* IrCl3(ad) + H(ad) → IrCl2(ad) + HCl(ad) on IrSi(011) (Si termination, b < a < c): optB88-vdW//rev-vdW-DF2 (remark: this method puts whole depositions too far uphill; a bond is so stretched that an adsorbate may be little more than its pieces) reaction energy at infinite separation of the adsorbed species 0.45 eV
* 3C-SiC in No. 216, Ir substitutional on C, charge state +1: PBEsol (remark: from a small supercell, whose images affect the defect strongly) onsite force constant Φ<sub>ii</sub> of the iridium atom along any direction 28.0 eV/Å²